Calculated properties

LDA gives a 2D form of 4H-lead diiodide (2 layers) an electron affinity of 4.26 eV.
PBEsol predicts that the alpha-UB₂C (001) surface (4.1 Å film) has a density of states within about 0.2 eV of the Fermi level of 1.485 states/eV per atom.